Simulation summary

transition-state theory on r²SCAN+rVV10 run on amorphous HfO2 with 6.7 OH per nm², reaction SiMe3(NHSiMe3) → SiMe3* + NHSiMe3* (with one of the surface's OH pulled off it and onto the Si, so that the unit has no bond to the surface; SiMe3(NHSiMe3) = hexamethyldisilazane), 1.19 nm² cell, gas at 10 Pa (remark: this method missed its lab check on sticking probabilities; a product has no bond to the surface, and might desorb; one patch of a glass that a learned potential made; the product can fall back, so it assumes a further step that takes 1 s; with estimated vibrations) finished: log10 of the net rate per site in s⁻¹, ignoring competing reactions (150 °C) = -6.8, log10 of the net rate per site in s⁻¹, ignoring competing reactions (250 °C) = -8.6, log10 of the net rate per site in s⁻¹, ignoring competing reactions (350 °C) = -9.9, log10 of the net rate per site in s⁻¹, ignoring competing reactions (450 °C) = -10.8
transition-state theory on rev-vdW-DF2//r²SCAN+rVV10 run on amorphous SiO2 surface with an OH density of 4.1 nm⁻², reaction AlHMe2 → AlC2H6* + H* (AlHMe2 = hydridodimethylaluminium) at a full inhibitor layer of (dimethylamino)trimethylsilane (bound by SiMe3(NMe2) + H* → SiC3H9* + C2H7N; 2.8 per nm²), 1.45 nm² cell, gas at 10 Pa (remark: not checked against measurements; one patch of a glass that a learned potential made; the slab has a lower form; with estimated vibrations) finished: log10 of the net rate per site in s⁻¹, ignoring competing reactions (150 °C) = -5.8, log10 of the net rate per site in s⁻¹, ignoring competing reactions (250 °C) = -5.2, log10 of the net rate per site in s⁻¹, ignoring competing reactions (350 °C) = -4.7
transition-state theory on r²SCAN+rVV10 run on bare (110) face of tungsten, reaction C4H9S* + H2 → BuSH + H* at a full inhibitor layer of butanethiol (bound by BuSH → C4H9S* + ½ H2; 6.1 per nm²), 1.48 nm² cell, gas at 10 Pa (remark: this method missed its lab check on layers' densities and losses; a higher saddle may lie on the way; a lower path may exist; the loss may only thin the layer) finished: log10 of the net rate per site in s⁻¹, ignoring competing reactions (150 °C) = -20.8, log10 of the net rate per site in s⁻¹, ignoring competing reactions (250 °C) = -13.3, log10 of the net rate per site in s⁻¹, ignoring competing reactions (350 °C) = -9.1, log10 of the net rate per site in s⁻¹, ignoring competing reactions (450 °C) = -6.7
transition-state theory on rev-vdW-DF2//r²SCAN+rVV10 run on bare (111) face of copper, reaction Mn(iPr-amd)2 → Mn(iPr-amd)* + iPr-amd* (Mn(iPr-amd)2 = bis(N,N'-diisopropylacetamidinato)manganese), 1.48 nm² cell, gas at 10 Pa (remark: this method missed its lab check on sticking probabilities; crowded by its periodic images; from a constrained structure, not a true saddle; the adsorbed molecule has a nearly broken bond; the product can fall back, so it assumes a further step that takes 1 s; with estimated vibrations) finished: log10 of the net rate per site in s⁻¹, ignoring competing reactions (150 °C) = 3.3, log10 of the net rate per site in s⁻¹, ignoring competing reactions (250 °C) = 2.0, log10 of the net rate per site in s⁻¹, ignoring competing reactions (350 °C) = -1.0, log10 of the net rate per site in s⁻¹, ignoring competing reactions (450 °C) = -3.1
transition-state theory on r²SCAN+rVV10 run on bare (0001) face of ruthenium, reaction C9H22NO3Si* → C9H21NO3Si + H* at a full inhibitor layer of (3-aminopropyl)triethoxysilane (bound by APTES → SiC9H22NO3* + ½ H2; 1.3 per nm²), 1.57 nm² cell (remark: this method missed its lab check on layers' densities and losses; faster ways of decomposing weren't searched; the loss may only thin the layer) finished: log10 of the net rate per site in s⁻¹, ignoring competing reactions (150 °C) = -20.2, log10 of the net rate per site in s⁻¹, ignoring competing reactions (250 °C) = -12.0, log10 of the net rate per site in s⁻¹, ignoring competing reactions (350 °C) = -6.4, log10 of the net rate per site in s⁻¹, ignoring competing reactions (450 °C) = -2.4
transition-state theory on optB88-vdW//r²SCAN+rVV10 run on bare TiN(100), reaction [C4H9S]* + Ru(cymene)(chd) → [C4H9S]Ru(cymene)* + chd (Ru(cymene)(chd) = (1,3-cyclohexadiene)(p-cymene)ruthenium) at a full inhibitor layer of butanethiol (bound by BuSH → C4H9S* + ½ H2; 5.6 per nm²), less one molecule per cell,, 1.78 nm² cell, gas at 10 Pa (remark: not checked against measurements; from a constrained structure, not a true saddle; its electronic state is in doubt; the final products' energy is unknown; the reference layer relaxed to a lower form; with estimated vibrations) finished: log10 of the net rate per site in s⁻¹, ignoring competing reactions (150 °C) = -43.3, log10 of the net rate per site in s⁻¹, ignoring competing reactions (250 °C) = -35.5, log10 of the net rate per site in s⁻¹, ignoring competing reactions (350 °C) = -30.2